Computed values

With transition-state theory on r2SCAN+rVV10, we obtain for the reaction Hf(OtBu)4 → C16H35HfO4* + H* (by C-H scission; Hf(OtBu)4 = tetrakis(tert-butoxo)hafnium) at a full inhibitor layer of butanal (bound by butanal → C4H7O* + ½ H2; 4.0 per nm²), less one molecule per cell, on clean W(110) surface (1.48 nm² cell, gas at 10 Pa) (remark: not checked against measurements; assumes that the H is carried off; with estimated vibrations) a log10(net TOF / s⁻¹) at 150 °C, without competing reactions of -3.2, a log10(net TOF / s⁻¹) at 250 °C, without competing reactions of -4.0 and a log10(net TOF / s⁻¹) at 350 °C, without competing reactions of -4.5.